With r²SCAN with HSE06 band edges, we obtain for cubic SnBi12O20 (I23) a p-type pinning level above the valence band edge of 1.51 eV and an n-type doping limit below the CBM of 0.95 eV.
With r²SCAN with HSE06 band edges, we obtain for tetragonal WCaSr2O6 (remark: The perfect crystal gains by a distortion that a defect or a carrier set off in another calculation, so it is probably unstable at 0 K, and these numbers are for the undistorted form) a p-type pinning level above the valence band edge of 2.06 eV.
Calculations on rhombohedral W2Ba3O9 (R-3c) with r²SCAN with HSE06 band edges (remark: only lower bounds) yield a p-type pinning level above the valence band edge of 1.20 eV and an n-type doping limit below the CBM of 0.45 eV.
Calculations on CaGe(BO3)2 (R-3) with r²SCAN with HSE06 band edges (remark: only lower bounds) yield a p-type pinning level above the valence band edge of 1.43 eV and an n-type doping limit below the CBM of 1.52 eV.
With r²SCAN+rVV10 with HSE06 band edges, we obtain for rhombohedral platinum disulphide (PtS2) (R-3m) a p-type pinning level above the valence band edge of -0.16 eV and an n-type doping limit below the CBM of -0.64 eV.
Calculations on tetragonal ZnCa2N2 (I4/mmm) with r²SCAN with HSE06 band edges yield a p-type pinning level above the valence band edge of 0.42 eV and an n-type doping limit below the CBM of -0.99 eV.
With r²SCAN with HSE06 band edges, we obtain for monoclinic TaMgLaSrO6 (Pc) a p-type pinning level above the valence band edge of 2.15 eV and an n-type doping limit below the CBM of 1.19 eV.
With r²SCAN with HSE06 band edges, we obtain for monoclinic IrSb2 (P21/c) a p-type pinning level above the valence band edge of -0.78 eV and an n-type doping limit below the CBM of -0.87 eV.
Calculations on Ba2GeO4 (P21/c) with r²SCAN with HSE06 band edges yield a p-type pinning level above the valence band edge of 1.11 eV.
With r²SCAN+rVV10 with HSE06 band edges, we obtain for tungstenite (tungsten(IV) sulfide) (P63/mmc) a p-type pinning level above the valence band edge of -2.20 eV and an n-type doping limit below the CBM of -1.10 eV.
Calculations on monoclinic AlCuTeS (Cc) with r²SCAN with HSE06 band edges yield a p-type pinning level above the valence band edge of -0.05 eV and an n-type doping limit below the CBM of 1.37 eV.
With r²SCAN+rVV10 with HSE06 band edges, we obtain for Sr2Ge2Se5 (P21/c) a p-type pinning level above the valence band edge of 0.33 eV and an n-type doping limit below the CBM of 0.30 eV.